compound & symmetry & case & functional & remark & CBM effective mass [m_e] \\
\hline
triclinic Ge$_2$SnSiO$_8$ & P1 & - & DFT-PBEsol & - & 0.58 \\
triclinic Al$_5$AsP$_2$Sb$_2$ & P1 & - & DFT-PBE & doubtful & 0.33 \\
beta-GaS & P63/mmc & sheet, 4 layers & GLLB-SC & - & 0.53 \\
monoclinic In$_4$Te$_2$SeS & Pm & two-dimensional (2D) nanosheet, 2 ML & r2SCAN+SOC & - & 0.20 \\
rhombohedral GeBiSbSe$_4$ & R3m & - & DFT (LDA) & doubtful: the gap is so narrow that the bands may be inverted & 0.14 \\
monoclinic HfPtS$_2$Se$_2$ & Pm & two-dimensional (2D) nanosheet, number of layers: 1 & rev-vdW-DF2 & - & 0.41 \\
tetragonal MgSn$_3$O$_4$ & I4mm & - & r2SCAN+D3(BJ) & - & 0.32 \\
orthorhombic Cd$_2$Ag$_2$AsPO$_8$ & Amm2 & - & DFT (LDA) & - & 0.31 \\